Computed values

| compound | space group | system | method | remark | CBM depth below vacuum [eV] |
|---|---|---|---|---|---|
| fluorite-type barium difluoride(111) surface | - | 3.6 Å thick layer | DFT-HSE06 | - | 1.3 |
| monoclinic As4I3P3 | Cm, No. 8 | sheet, 1L | PBE+D3(BJ) | doubtful | 4.9 |
| rhombohedral cadmium dichloride | R-3m, No. 166 | sheet, 2 monolayers | PBE+D3 | - | 4.1 |
| InGaAl2P4 | Cm | (010) surface, 7.9 Å film | DFT-PBEsol | - | 4.3 |
| rhombohedral ordered CdI1.5Cl0.5 | R-3m, No. 166 | sheet, 3 monolayers | PBEsol+D3 | - | 4.1 |
| monoclinic AlAsPTl(010) surface | Pm, No. 6 | 18.7 Å thick layer | HSE06+D3(BJ) | - | 4.2 |
| orthorhombic ruthenium ditelluride(010) surface | - | 6.4 Å thick layer | DFT-PBEsol | - | 4.7 |
| monoclinic AlAs3Ga2In3P3(010) surface | Cm, No. 8 | 18.3 Å thick layer | DFT-PBEsol | - | 4.1 |
| monoclinic HfN2O2W(010) surface | Pc, No. 7 | 5.0 Å thick layer | DFT-PBEsol | - | 5.0 |
| trigonal AlAs3BIn(11-20) surface | P3m1, No. 156 | 3.9 Å thick layer | WC | - | 3.9 |
| GeSb2STe3 | - | sheet | vdW-DF-C09 | doubtful | 4.2 |
| hexagonal CdFPZn(11-20) surface | P-6m2, No. 187 | 8.1 Å thick layer | DFT-PBEsol | - | 4.1 |